rev-vdW-DF2 run on SnPt2S4Se2 (P3m1) finished: median energy of optical excitations = 2.301 eV
r2SCAN+SOC run on Zr6GeP2 (P-62m) finished: formation enthalpy = -1.03 eV atom⁻¹
r2SCAN meta-GGA run on KH2PO3Se (Cm), shear strain of +2.4% between the [100] and [010] directions finished: mean nearest-neighbour distance = 1.519 Å, shortest center-to-vertex distance in the P coordination polyhedron = 1.527 Å, longest P bond length in the first coordination shell = 1.584 Å
HSEsol run on Fe9Co2Pt (P4/mmm) finished: average DOS within approximately ±0.4 eV of the Fermi level = 0.309 states/eV per atom, spin polarization P close to the Fermi level = -29.09 %, largest local magnetic moment (spin contribution) = 3.153 μB
r2SCAN meta-GGA run on SrMg4Ag5 (P4/mmm) finished: formation enthalpy = -0.17 eV atom⁻¹
HSE06 hybrid DFT run on CrAu5 (Pm) finished: average DOS within approximately ±0.4 eV of the Fermi level = 0.253 states/eV per atom, largest local magnetic moment (spin contribution) = 4.104 μB
DFT (PBEsol) run on BaTa2S6 (C2/m), (100) plane strained biaxially by +1% finished: theoretical electronic band gap = 1.06 eV
DFT (PBEsol) run on In2Ga3Al2P7 (R3m), +0.75% strain applied along the [1-100] axis finished: theoretical Eg^dir = 1.004 eV
HSE06 hybrid DFT run on Pb3MgS4 (P4/mmm), under biaxial strain of +3% in the (001) plane, other dimensions fixed finished: mean nearest-neighbour distance = 2.743 Å, shortest center-to-vertex distance in the Mg coordination polyhedron = 2.568 Å, longest Mg bond length in the first coordination shell = 3.012 Å
HSE06 hybrid DFT run on Ac2HfN2S2 (I4/mmm) finished: strong optical absorption onset E_onset at 10 μm⁻¹ = 3.713 eV, spectral reflectance at 589 nm = 21.90 %, index of refraction n for 589 nm light = 2.759, 589 nm extinction coefficient = 0.004, index of refraction n for 193 nm light = 2.762, 193 nm extinction coefficient = 1.538
PET-MAD-S 1.6 (machine-learned potential) run on TaCoAg (Cmcm) finished: mean atomic volume = 15.0 Å3/atom
DFT (PBEsol) run on AgAlS2 (P42/m) finished: formation enthalpy = -0.67 eV atom⁻¹